formula, symmetry, system, method, remark, result
SiTi₅, R32, dilute Au dopant, r2SCAN, it replaces Si, enthalpy of solution at saturation 0.39 eV; misfit volume ΔV 5.2 Å³ per solute atom
C40 TaSi2, P6222, dilute Sb solute, r2SCAN, it replaces Si, enthalpy of solution at saturation 1.71 eV; misfit volume ΔV 9.2 Å³ per solute atom
EuGe₂Zn₂, P4/nmm, dilute P dopant, r2SCAN, it replaces Ge, enthalpy of solution at saturation 0.58 eV; misfit volume ΔV -2.6 Å³ per solute atom
cubic Laves phase Al₂La, -, dilute Nb dopant, r2SCAN, it replaces Al, enthalpy of solution at saturation 0.80 eV; misfit volume ΔV 1.7 Å³ per solute atom
Cu₂GeTe₃, Imm2, dilute B-for-Ge substitution, r2SCAN+rVV10, -, enthalpy of solution at saturation 0.79 eV; misfit volume ΔV -25.5 Å³ per solute atom
Ge₂Rh₂Sr, I4/mmm, dilute Cu dopant, r2SCAN, it replaces Ge, enthalpy of solution at saturation 0.15 eV; misfit volume ΔV -1.0 Å³ per solute atom
HfTe₅, Cmcm, dilute Al dopant, r2SCAN+rVV10, it replaces Hf, enthalpy of solution at saturation 1.47 eV; misfit volume ΔV 2.1 Å³ per solute atom
eta-AuSn₄, Ccce, dilute Ti dopant, r2SCAN, it replaces Sn, enthalpy of solution at saturation 0.81 eV; misfit volume ΔV -10.2 Å³ per solute atom; impurity moment μ_imp 1.0 μ_B